Simulation summary

| Formula | Space group | System | Theory | Remark | Result |
|---|---|---|---|---|---|
| PdNiGa | P4/nmm | - | LDA | - | electronic density of states near the Fermi level (within about 0.2 eV) 0.522 states/eV per atom |
| TaCuGe | P4/nmm | - | optB88-vdW | - | electronic density of states near the Fermi level (within about 0.2 eV) 0.208 states/eV per atom |
| MgCd2S3 | P-3m1 | -1% biaxial strain in the (0001) plane | r²SCANh | - | theoretical band gap 1.98 eV |
| HfCd | P4/nmm | - | HSE06 | - | theoretical band gap 0.00 eV |
| Al5N2Sb3 | Imm2 | - | HSE06 | doubtful: it includes the strain energy of another functional's geometry | heat of formation -0.38 eV atom⁻¹ |
| YHfAg | P21/m | - | r2SCAN | - | cell length a 3.424 Å; lattice parameter b 5.107 Å; c lattice constant 8.180 Å; crystallographic density Dx 8.911 g/cm³; mean nearest-neighbour (NN) spacing 2.960 Å; average bond length from Y to its 12 closest atoms 3.267 Å |
| SrCdBiF | P4/nmm | under uniaxial strain of +1% in the [110] direction | PBEsol+D3(BJ) | - | theoretical min. direct gap 0.221 eV |
| mohite (Cu2SnS3) | - | - | HSE06 | - | theoretical min. direct gap 0.542 eV |
| NaLuO2 | P63/mmc | at 4 gigapascals | rev-vdW-DF2 | - | theoretical min. direct gap 3.635 eV |
| Mg3BeSeTe3 | Pmm2 | - | r2SCAN | - | average volume per atom 28.9 A^3/atom |
| Sb2SO6 | C2/c | - | PBEsol | - | frequency of the lowest Γ-point optical mode (negative values denote imaginary frequencies) 56.02 cm^-1; average ε∞ 4.777; isotropically averaged refractive index n(λ → ∞) 2.186 |
| HfSn2SSe5 | P3m1 | - | r²SCAN+rVV10 | - | orientationally averaged effective hole mass (harmonic average) 0.298 m_e |
| ScCuSSe | P3m1 | - | PBEsol | without LO-TO splitting | top zone-centre optical mode 352 cm^-1 |
| InGa5B2Sb8 | R3m | -3% uniaxial strain along [11-20], other dimensions held | r2SCAN | - | total energy per atom referenced to zero strain 8.559 meV/atom; tension-positive uniaxial stress -3.502 GPa |
| Mg3Ni4Pd2Sb3 | Imm2 | - | MACE-MPA-0 (machine-learned potential) | - | average volume per atom 15.8 A^3/atom |
| Mg2CdZnTe4 | P-4m2 | under biaxial strain of +3% in the (110) plane, other dimensions fixed | PBEsol | doubtful | average ε∞ 7.294; isotropically averaged refractive index n(λ → ∞) 2.701 |
| Li2Ba2ZrS5 | C2/m | -1% biaxial strain in the (001) plane | DSH | - | theoretical min. direct gap 2.784 eV |
| Co3Si | P63/mmc | under uniaxial strain of +1.2% in the [0001] direction | GFN1-xTB (tight binding) | - | frequency of the lowest Γ-point optical mode (negative values denote imaginary frequencies) 111.3 cm^-1 |
| SrPdPt2O6 | Cmmm | +4.5% (100) biaxial strain | SOGGA | - | electronic density of states near the Fermi level (within about 0.2 eV) 0.356 states/eV per atom; total energy per atom referenced to zero strain 39.61 meV/atom; average of the two in-plane principal stresses (tension taken as positive) 11.20 GPa |
| MgCN2 | R-3m | - | r2SCAN | - | average volume per atom 10.8 A^3/atom |
| MgAgCl3 | R-3 | +4.5% (0001) biaxial strain | PBEsol+D3(BJ) | - | average volume per atom 21.0 A^3/atom |
| AcScSO6 | P312 | - | SevenNet-0+D3(BJ) (machine-learned potential) | without LO-TO splitting | top zone-centre optical mode 712 cm^-1 |
| PtCu2Al | P4/mmm | - | EAM (force field) | doubtful: it relaxed to a cell whose proportions differ from the given one's by over 8% | Hill-averaged shear modulus GH 36.24 GPa; VRH Young's modulus 99.24 GPa; elastic stiffness c11 162.0 GPa; elastic stiffness c12 105.8 GPa; elastic stiffness c13 117.2 GPa; elastic stiffness c33 135.9 GPa |
| ZrNiSi4 | R-3m | - | PET-OMat-S (machine-learned potential) | - | bulk modulus B 121 GPa |